DFT results

formula; space group; system; method; ground-state partial charge on oxygen from Bader analysis [e]; Δq_Bader(O) relative to the pristine bulk [e]
IGZO (InGaZnO4); P2/m; complex of a Sn dopant on an In site and an Al dopant on a Ga site, Ga and Zn ordered in rows, charge +1, on the In site with 6 O at 2.17 to 2.23 Å, atom: O with 1 Al at 1.94 Å, 1 Sn at 2.13 Å and 2 In at 2.27 Å, 1.9 Å from the defect; r2SCAN; -1.40; -0.10